Calculated properties

DFT-PBEsol run on Cr₄SbSe₈ (No. 166), Se-site Cl (ClSe) (3-fold site), 1 out of 16 finished: density of states within about 0.4 eV of the Fermi level = 0.348 states/eV per atom, spin polarisation near the Fermi level = 90.75 %, net spin moment of the cell = 23.03 μB, largest spin moment on one atom = 3.078 μB